Computed values

Within LAK on r²SCAN geometries, an O atom (bonded to 2 In and 2 Zn; 3.21 Å from the defect) at an O vacancy (charge +2; the missing O was bonded to 4 In; nearest metals In at 2.6 Å, In at 2.7 Å, In at 2.7 Å, In at 2.8 Å and Zn at 3.4 Å) in non-crystalline In-Zn oxide of metal composition In:Zn = 1:1 (remark: such values missed their lab check; a learned potential made the glass; includes a lasting rearrangement of the glass) is found to have a ¹⁷O quadrupole coupling constant (C_Q) of -2.29 MHz. Within HSE06, Na on Zn's site next to a vacancy of O in wurtzite ZnO (P63mc) (charge 0, spin 1/2, about Cs symmetry, nucleus: Zn with 3 O at 1.93 Å, 3.36 Å from the atom with the most spin) (remark: this charge is never the stable one; the isotropic part lacks core polarization) is found to have a smallest-magnitude principal value of the ⁶⁷Zn hyperfine tensor of 60.2 MHz, an intermediate-magnitude principal value of the ⁶⁷Zn hyperfine tensor of 60.3 MHz and a zinc-67 hyperfine interaction along the principal axis of strongest coupling of 77.7 MHz. Within DD-r²SCAN, $\mathrm{C_{O}}$-$\mathrm{Si_{Hf}}$ in monoclinic hafnium oxide (O site surrounded by 4 Hf atoms averaging 2.20 Å away, m$_{tot}$(q = -1) = 1 μB, m$_{tot}$(q = -2) = 0 μB) (remark: one charge is never the lowest (negative U)) is found to have a mass-weighted structural difference ΔQ = (Σ m$_{i}$ ΔR_i²)^½ between charge states -1 and -2 of 2.62 amu^½ Å and a maximum ionic displacement between the -1 and -2 charge states of 0.12 Å. Within HSE06 on r²SCAN geometries, a Ga atom (with a share of the trapped electrons; neighbours O at 1.91, 1.92 and 1.96 Å; nearest metal Ga at 2.48 Å; 1.51 Å from the defect) at an O vacancy (charge 0; the missing O was bonded to 3 Ga; nearest metals Ga at 1.5 Å, Ga at 1.5 Å, Ga at 3.4 Å, Ga at 3.7 Å and Ga at 3.7 Å) in amorphous In-Ga oxide (In:Ga = 1:5) (remark: such values missed their lab check; a learned potential made the glass; includes a lasting rearrangement of the glass) is found to have a nuclear quadrupole coupling constant C_Q of ⁷¹Ga of -30.1 MHz and an asymmetry η$_{Q}$ of the quadrupole coupling tensor of 0.38. Within LC-ωPBE, a Si dangling bond (backed by three Si) near the interface of HfO2 on Si(001) (0.7 Å into the Si from interface 2, the lower (001) face of Si against HfO2, total charge 0, reaction: Si• + H2O → Si-OH + H) (remark: one path at one site in one model; the bonds that change differ from those named; the released atom ends up bonded, not free; only one step of a longer route, starting from an intermediate; not checked against measurements) is found to have a reverse reaction barrier of 1.87 eV. Within collision-limit rate theory on PBE0-D3(BJ)//ωB97X-D3(BJ), TiHBr$_{3}$ + H$_{2}$ → TiH$_{2}$Br$_{2}$ + HBr (gas-phase protonolysis) (remark: the same calculation in ωB97M-V missed its lab check on rates; no saddle was found, and the real rate may be far lower) is found to have a log10 k$_{∞}$ at 100 °C (upper limit, k$_{∞}$ in cm³ molecule⁻¹ s⁻¹) of -34.0, a log10 k$_{∞}$ at 200 °C (upper limit, k$_{∞}$ in cm³ molecule⁻¹ s⁻¹) of -28.4, a log10 k$_{∞}$ at 300 °C (upper limit, k$_{∞}$ in cm³ molecule⁻¹ s⁻¹) of -24.7 and a log10 k$_{∞}$ at 400 °C (upper limit, k$_{∞}$ in cm³ molecule⁻¹ s⁻¹) of -22.1. Within PW6B95-D3(BJ)//ωB97X-D3(BJ), the reactant complex of the gas-phase oxidative addition Ru(cod)(CO)2 + HCl → RuH(cod)Cl(CO)2 (singlet; cod: 1,5-cyclooctadiene) (remark: not checked against measurements) is found to have a 298 K enthalpy referenced to the isolated reactants of -32.3 kJ mol⁻¹. Within r²SCAN ΔSCF on r²SCAN+rVV10 geometries, an Al atom (in C6H14AlO2; bonded to 2 O, and to 3 O of the surface) of the adsorbed product of the step O-H* + Al(OiPr)3 → O-Al(OiPr)2* + iPrOH on hydroxylated α-Al2O3(0001), with 15.3 bridging OH per nm² (coverage 0.73 per nm²) (remark: not checked against measurements; the product may have lower forms) is found to have a core-level Al 2p3/2 binding-energy shift (relative to Al bonded to 3 O in gaseous Al(OiPr)3) of -1.96 eV, an initial-state part of the Al 2p3/2 shift (relative to Al bonded to 3 O in gaseous Al(OiPr)3) of -1.00 eV and a final-state (screening) part of the Al 2p3/2 shift (relative to Al bonded to 3 O in gaseous Al(OiPr)3) of -0.96 eV. Ta(NMe2)5 adsorbed on a free monolayer of WS2 (associative (non-dissociative) adsorption at 0.72 nm⁻²) was studied in r²SCAN+rVV10, where its sum of the net atomic Bader charges over the adsorbate equals 0.02 e and its adsorption-induced vacuum level shift equals -0.39 eV. Within HISS, Ga_Si near the Si$_{3}$N$_{4}$/GaN heterointerface on the polar faces (4.0 Å into the amorphous Si3N4 from interface 1, the Ga face, (0001), of GaN against Si3N4, at a site bonded to 4 N, Fermi level at the VBM of GaN, against α-Ga and Si) (remark: one site in one model; its rebonding leaves an atom further out short of a bond; a hybrid's energy for a metal is a doubtful reference; not checked against measurements) is found to have a formation energy (q = +1) of 2.59 eV. Within HISS, Ti_Si near the Si$_{4}$O$_{5}$N$_{2}$/Si(001) interface (mixed N/O coordination (1 N, 3 O), 1.5 Å inside a-Si$_{4}$O$_{5}$N$_{2}$ from interface 2) (remark: one site in one model; shallow levels aren't counted) is found to have a thermodynamically stable charge state across the entire band gap of Si of 0.00 e. Chromium diffusing interstitially in anatase titanium dioxide (I4$_{1}$/amd) (path: the lowest for long-range travel, charge +3) was studied in HSE06 (remark: not checked against measurements), where its activation energy for migration equals 1.18 eV. $\mathrm{Mg_{Al}}$-$\mathrm{V_{Al}}$ in aluminum nitride (spin magnetic moments of 1 and 2 μB in charge states +1 and 0, respectively, metastable in charge state 0) was studied in DD-r²SCAN (remark: one charge is never the lowest (negative U); the same atoms are lower as another defect; the spin is unsure; may be a broken-symmetry spin state), where its E(0/+) - E$_{VBM}$ equals 0.85 eV and its E$_{CBM}$ - E(0/+) equals 5.80 eV. Within rev-vdW-DF2, H$_{2}$(ads) on NH-precovered Ru(0001) with a NH areal density of 9.8 × 10^14 cm⁻² (simulation cell of 1.02 nm² in the surface plane) (remark: this method missed its lab check on clean surfaces) is found to have an adsorption energy (negative values indicate binding) of -0.10 eV. Within LAK on r²SCAN geometries, an O atom (bonded to 1 Ga and 2 Zn; 2.69 Å from the defect) at an O vacancy holding one H (charge -1; as H on metal; the missing O was bonded to 1 In, 1 Ga and 2 Zn; nearest metals In at 1.6 Å, Ga at 1.6 Å, Zn at 2.5 Å, Ga at 2.9 Å and Zn at 2.9 Å) in amorphous oxide with a metal composition of In:Ga:Zn = 1:1:2 (remark: such values missed their lab check; a learned potential made the glass; metals trap two of the electrons, and in HSE06 such forms are almost never as stable as charge +1) is found to have a ¹⁷O quadrupole coupling constant (C_Q) of -3.10 MHz. Within RPBE//rev-vdW-DF2, the reaction TiCpCl3* → Ti(cyclo[CCHCHCHCH])Cl3* + H* on Si-terminated C54-TiSi2(111) precovered with 8.8 Si per nm² (simulation cell of 1.36 nm² in the surface plane) (remark: the barrier may be far too high, as the top wasn't joined to the reactant; no saddle, as the path falls straight to the products; the reactant is unbound in this method, so this means little) is found to have a top of the proposed energy profile, referenced to the adsorbed reactant of 1.42 eV. Within r²SCAN molecular dynamics, the nitrogen recoil atom in silicon nitride (β-Si$_{3}$N$_{4}$ lattice, threefold-axis site, 3 Si nearest neighbours, 182-atom supercell, 0 K, displacement direction [-0.96 1 -0.04 0.97], 15° from the closest bond direction, line passing 0.5 Å from the Si atom 1.7 Å ahead, one trajectory after a 42.8 eV kick) is found to have an E$_{kin}$ of the PKA at 292.66 fs of 0.13 eV and an E$_{kin}$ of the PKA at 440.45 fs of 0.34 eV. N_P at the In core of the 90° Shockley partial dislocation in indium phosphide (F$\bar{4}$3m) (Burgers vector 1/6⟨112⟩, line along ⟨110⟩, glide plane (111), core structure: glide set, with the double-period reconstruction, one defect per 16.7 Å of line) was studied in r2SCAN, where its N nearest-neighbour distance at the dislocation core (q = 0) equals 2.19 Å, its net atomic charge of N at the dislocation core from Löwdin population analysis, charge state 0 equals -0.82 e, its distance of the lowest-energy site from the dislocation core centre, charge state 0 equals 5.2 Å and its excess Voronoi volume of its most stable site in the clean dislocation core, for charge state 0 equals -1.9 %. An In atom (bonded to 6 O; 3.95 Å from the defect) at an O vacancy holding one H (charge -1; as H on metal; the missing O was bonded to 1 In, 1 Ga and 1 Zn; nearest metals Ga at 1.6 Å, In at 1.9 Å, Zn at 1.9 Å, Ga at 3.2 Å and In at 3.5 Å) in amorphous InGaZnO$_{4}$ quenched at 3 K/ps was studied in r2SCAN (remark: not checked against measurements; a learned potential made the glass; metals trap two of the electrons, and in HSE06 such forms are almost never as stable as charge +1; includes a lasting rearrangement of the glass; without the cell's charged background, about 0.2 eV higher per unit of positive charge; with the core hole its sign may differ), where its initial-state In 1s binding energy relative to the average for indium in the defect-free film equals -0.35 eV and its initial-state In 1s core-level binding energy shift relative to the same atom in the defect-free structure equals -0.20 eV. Si-N cleavage by aqueous HF/H$_{3}$PO$_{4}$ in a Si(CH$_{3}$)(NH$_{2}$)$_{2}$-NHSiH$_{3}$ cluster representing SiCN (extra explicit H2O: 3, etchant: 1 mol/L, preassociated, mechanism: associative, path: alternative to lowest found) was studied in LC-ωPBE-D3(BJ)/SMD//B3LYP-D4 (remark: this method missed its lab check; ωB97M-V's Si-N barriers are far below those from measured etch rates), where its Gibbs energy of activation at 25 °C taken as the largest increase from the reactants or any preceding minimum equals 48.1 kJ mol⁻¹. The reaction Si-H* + Mg(EtCp)2 → Si-Mg(EtCp)* + EtCpH (ligand exchange on a hydrogen-ended surface) on (2×1) dimer reconstruction of silicon (100) bearing one chemisorbed hydrogen atom on each dimer atom (periodic cell with a 1.18 nm² cross section) was studied in transition-state theory on HSE06-D3(BJ)//r²SCAN+rVV10 (remark: not checked against measurements), where its log10(k$_{f}$/s⁻¹) at 100 °C starting from the adsorbed pre-reaction complex equals -3.6, its log10(k$_{f}$/s⁻¹) at 200 °C starting from the adsorbed pre-reaction complex equals -0.1, its log10(k$_{f}$/s⁻¹) at 300 °C starting from the adsorbed pre-reaction complex equals 2.1 and its log10(k$_{f}$/s⁻¹) at 400 °C starting from the adsorbed pre-reaction complex equals 3.7. gaseous V(O)Me2 (name: dimethyloxovanadium) was studied in G0W0@ωB97X-D3(BJ)//ωB97X-D3(BJ) (remark: not checked against measurements), where its negative of the energy of occupied level 1 relative to vacuum, counted from the highest, degenerate levels grouped equals 8.9 eV, its negative of the energy of occupied level 2 relative to vacuum, counted from the highest, degenerate levels grouped equals 9.9 eV, its negative of the energy of occupied level 3 relative to vacuum, counted from the highest, degenerate levels grouped equals 10.4 eV, its negative of the energy of occupied level 4 relative to vacuum, counted from the highest, degenerate levels grouped equals 10.5 eV, its negative of the energy of occupied level 5 relative to vacuum, counted from the highest, degenerate levels grouped equals 12.3 eV and its negative of the energy of occupied level 6 relative to vacuum, counted from the highest, degenerate levels grouped equals 12.5 eV. Within harmonic transition-state theory on r²SCAN+rVV10//rev-vdW-DF2, SiFI$_{2}$* → SiFI* + I* on Si/Ti-terminated Ti$_{5}$Si$_{3}$(0001) (remark: the same calculation in rev-vdW-DF2 missed its lab check on barriers; run without spin, with rev-vdW-DF2's change with spin added; the program warned about an electronic state; the barrier may be far too high, as the path may not begin at the reactant's lowest pose) is found to have a log₁₀ of the forward rate constant k$_{f}$ (s⁻¹) at 200 °C of 5.4, a log₁₀ of the forward rate constant k$_{f}$ (s⁻¹) at 300 °C of 6.6, a log₁₀ of the forward rate constant k$_{f}$ (s⁻¹) at 400 °C of 7.5 and a lg(k$_{rev}$/s⁻¹) at 300 °C, site-normalised, unit coverages of -6.0. BCl$_{3}$/monolayer MoSe$_{2}$, freestanding (associative (non-dissociative) adsorption at 0.66 nm⁻²) was studied in rev-vdW-DF2//r²SCAN+rVV10 (remark: not checked against measurements), where its E$_{ads}$ (negative for stable adsorption) equals -0.34 eV. Within r²SCAN+rVV10 with HSE06 band edges + a polaron self-interaction correction, Sc on Mg's site in MgZnSe2 (P-4m2) (an ordered alloy) (remark: such peaks were too low in GaN; this method missed its lab check on levels) is found to have a peak photon energy emitted if hole capture by the 0 charge state is radiative of 2.17 eV. the aqueous cleavage of the Si-Si bond of SiF3-SiH(SiH3)2 (a cluster model of silicon) by HF (3 further explicit waters, etchant at 1 mol/L, an alternative to the lowest path found, associative path) was studied in r²SCAN-D4/SMD//B3LYP-D4 (remark: this method missed its lab check), where its Gibbs energy of activation at 25 °C taken as the largest increase from the reactants or any preceding minimum equals 81.6 kJ mol⁻¹. Within r2SCAN, an O atom (bonded to 3 In and 1 Zn at 2.04 to 2.26 Å) in amorphous oxide with a metal composition of In:Ga:Zn = 2:1:1 (quenched structure 8, no defects) (remark: such values missed their lab check; a learned potential made the glass) is found to have a ¹⁷O quadrupole coupling constant (C_Q) of -3.54 MHz and an asymmetry η$_{Q}$ of the quadrupole coupling tensor of 0.07. the aqueous oxidation of the Si-H bond of Si(OSiH3)2(SiH3)-H (a cluster model of silicon's native oxide) by H2O2 with HCl (3 further explicit waters, etchant at 1 mol/L, its parts already together, one-step oxidation) was studied in r²SCAN-D4/SMD//B3LYP-D4 (remark: this method missed its lab check; the change with temperature is unreliable; another saddle is lower in this method), where its log10 of the pseudo-first-order Eyring rate constant per bond in s⁻¹ at 80 °C and 1 mol/L preassociated etchant equals -1.3. Within transition-state theory with Eckart tunneling on ωB97M-V//ωB97X-D3(BJ), B(CH$_{3}$)$_{2}$(OH) + H$_{2}$O → B(CH$_{3}$)(OH)$_{2}$ + CH$_{4}$ (gas-phase protonolysis) (remark: this method missed its lab check on rates) is found to have a log₁₀ of the rate coefficient in cm³ molecule⁻¹ s⁻¹ at 100 °C in the high-pressure limit of -30.8, a log₁₀ of the rate coefficient in cm³ molecule⁻¹ s⁻¹ at 200 °C in the high-pressure limit of -27.2, a log₁₀ of the rate coefficient in cm³ molecule⁻¹ s⁻¹ at 300 °C in the high-pressure limit of -24.8 and a log₁₀ of the rate coefficient in cm³ molecule⁻¹ s⁻¹ at 400 °C in the high-pressure limit of -23.1. Within r2SCAN, niobium trialuminide (I4/mmm) (D0₂₂, equal biaxial tensile strain within the (110) plane, zero stress along the plane normal) (remark: past the first instability in r2SCAN) is found to have an in-plane normal stress σ_[001] at σ$_{max}$ (+ for tension) of 25.4 GPa, an in-plane normal stress component orthogonal to [001] at the stress maximum (positive if tensile) of 24.7 GPa, a smallest niobium–aluminum separation at maximum stress between atoms that were neighbours at zero strain of 2.63 Å, a maximum Nb–Al bond length at peak stress (bonds as defined in the unstrained crystal) of 3.27 Å, a shortest interatomic distance d(Al–Al) at the highest stress for pairs that were neighbours before straining of 2.63 Å and a maximum Al-Al distance at maximum stress among pairs that are neighbors at zero strain of 3.27 Å. Within LDA on PBEsol geometries, a random distribution of Co on the Si sublattice of dicobalt silicide (Pnma) (19% Si-site defects, equivalent to 6.2 in every 100 lattice sites, spins initialized ferromagnetically) (remark: any ferromagnetism of this host is weak, and may not be real) is found to have a mean absolute local magnetic moment of 0.47 Bohr magnetons and a maximum absolute atomic magnetic moment of 1.62 Bohr magnetons. Chlorine diffusing interstitially in tungsten disilicide (I4/mmm) was studied in r2SCAN (remark: not checked against measurements), where its diffusion barrier in the (001) plane without zero-point correction equals 1.55 eV and its (001) in-plane migration barrier with zero-point correction equals 1.53 eV.